| Compound | Case | Theory | Remark | Result |
|---|---|---|---|---|
| perovskite BaTiO3 with 1 Pb for Ba in 8 formula units | stress-free, space group R3m, pseudocubic axes a ≤ b ≤ c | GGA-PBEsol | not checked against measurements; includes local shifts around the defects | mean polar displacement of Ti along a 0.105 Å; mean polar displacement of Ti along b 0.105 Å; mean polar displacement of Ti along c 0.105 Å |
| BaTiO3 (perovskite, 8 f.u. cell, 2 Sr in place of Ba, 2 Zr in place of Ti) | unstressed Cm phase, single quasi-random configuration, pseudocubic frame with a ≤ b ≤ c | LDA | not checked against measurements; its symmetry isn't settled; includes local shifts around the defects | mean polar displacement of Ti along a 0.053 Å; mean polar displacement of Ti along b 0.053 Å; mean polar displacement of Ti along c 0.161 Å |
| anatase TiO2:In,Cl (1 In replacing Ti, 1 Cl replacing O, 16-formula-unit cell) | lowest-energy config. found, stress = 0, SG Pm, ideal anatase axes a ≤ b | GGA-PBEsol | not checked against measurements; includes local shifts around the defects | mean polar displacement of Ti along a 0.045 Å; mean polar displacement of Ti along b 0.000 Å; mean polar displacement of Ti along c 0.004 Å |
| superlattice of alternating (001) layers of perovskite SrTiO3 and CaTiO3 | alternating 3 and 1 cation layers, stress-free, SG Pmc2₁ (No. 26), pseudocubic a ≤ b | r2SCAN+rVV10 | not checked against measurements; omits the quantum motion that keeps real SrTiO3 non-polar | mean polar displacement of Ti along a 0.040 Å; mean polar displacement of Ti along b 0.040 Å; mean polar displacement of Ti along c 0.000 Å |
| (Al, P) co-doped anatase TiO2 (1 Al_Ti + 1 P_Ti in 16 f.u.) | most stable configuration found, fully relaxed cell, P1 symmetry, ideal anatase axes with a ≤ b | GGA-PBEsol | not checked against measurements; includes local shifts around the defects | mean polar displacement of Ti along a 0.017 Å; mean polar displacement of Ti along c 0.009 Å |